β-PbF₂ (111) facet, reaction PbH2* → Pb vacancy + PbH2(g) at a top Pb atom (originally bonded to 7 F), 1.35 nm² cell by RPBE//r2SCAN+rVV10 (remark: not checked against measurements; a state may be metastable; may include a rearrangement of the surface; the vacancy's form may be peculiar to r2SCAN+rVV10) → E_des(etch product) 1.26 eV
five-coordinate site of GaF₃(01-12), reaction GaH* + 2 F* → Ga vacancy + GaHF2(g) at a top Ga atom (originally bonded to 5 F), 2.01 nm² cell by RPBE//r2SCAN+rVV10 (remark: not checked against measurements; a state may be metastable) → E_des(etch product) 1.65 eV
NiCl₂(10-14) with a single NiCl₂ unit added, reaction Ni(Me2amd)* + Cl* → NiCl(Me2amd)(g) (Me2amd = N,N'-dimethylacetamidinate) at the added Ni atom (originally bonded to 4 Cl), 1.44 nm² cell by ωB97M-V//r2SCAN+rVV10 (remark: not checked against measurements) → E_des(etch product) 2.36 eV
LaCl3(10-10), reaction La(CF3COO)* + 2 Cl* → La vacancy + LaCl2(CF3COO)(g) at a top La atom (originally bonded to 8 Cl), 1.96 nm² cell by RPBE//r2SCAN+rVV10 (remark: not checked against measurements) → E_des(etch product) 2.21 eV
chlorinated (-111)-oriented slab of monoclinic HfO₂ with 9.2 × 10¹⁴ chlorine atoms per cm², reaction Hf(NH2)2* + 2 Cl* → Hf vacancy + HfCl2(NH2)2(g) at a top Hf atom (originally bonded to 4 O and 3 Cl), 1.31 nm² cell by rev-vdW-DF2//r2SCAN+rVV10 (remark: not checked against measurements; includes the strain of a crowded layer; may include a rearrangement of the surface) → E_des(etch product) 2.71 eV
(110)-oriented MgF₂ surface, reaction Mg(CF3COO)2* → Mg vacancy + Mg(CF3COO)2(g) at a top Mg atom (originally bonded to 5 F), 1.58 nm² cell by ωB97M-V//r2SCAN+rVV10 (remark: not checked against measurements; a state may be metastable) → E_des(etch product) 5.41 eV
β-ZrF₄(100) bearing one additional ZrF₄ unit, reaction Zr(CH3COO)* + 3 F* → ZrF3(CH3COO)(g) at the added Zr atom (originally bonded to 6 F), 1.54 nm² cell by RPBE//r2SCAN+rVV10 (remark: not checked against measurements) → E_des(etch product) -0.17 eV
(-111)-oriented HfF₄ surface, reaction Hf(C2H5)4* → Hf vacancy + Hf(C2H5)4(g) at a top Hf atom (originally bonded to 6 F), 1.78 nm² cell by rev-vdW-DF2//r2SCAN+rVV10 (remark: not checked against measurements) → E_des(etch product) 1.51 eV
YF₃(010) with a single YF₃ unit added, reaction YCl3* → YCl3(g) at the added Y atom (originally bonded to 6 F), 1.66 nm² cell by HSE06-D3(BJ)//r2SCAN+rVV10 (remark: not checked against measurements; a state may be metastable) → E_des(etch product) 2.95 eV
sixfold-coordinated site on the α-AlF₃ (01-12) surface, reaction Al(acnac)2* + F* → Al vacancy + AlF(acnac)2(g) (acnac = 4-iminopent-2-en-2-olate) at a top Al atom (originally bonded to 6 F), 1.92 nm² cell by RPBE//r2SCAN+rVV10 (remark: not checked against measurements; a state may be metastable) → E_des(etch product) 1.22 eV
non-crystalline HfOF₂, reaction Hf(NH3)* + 4 F* → Hf vacancy + HfF4(NH3)(g) at a top Hf atom (originally bonded to 6 F), 1.39 nm² cell by r2SCAN+rVV10 (remark: not checked against measurements; a state may be metastable; one site of one small amorphous model) → E_des(etch product) 3.26 eV
amorphous SiO₂ with 1.4 free OH groups per square nanometre, reaction Si(HCOO)4* + 4 H* (on O) → Si vacancy holding 4 H + Si(HCOO)4(g) at a top Si atom (originally bonded to 4 O), 1.45 nm² cell by ωB97M-V//r2SCAN+rVV10 (remark: not checked against measurements; a state may be metastable; another Si also takes a fifth neighbour, which the equation doesn't show; one patch of a glass that a learned potential made; the site is in a strained three-membered ring; the surface is metastable, as it has a lower form) → E_des(etch product) 2.04 eV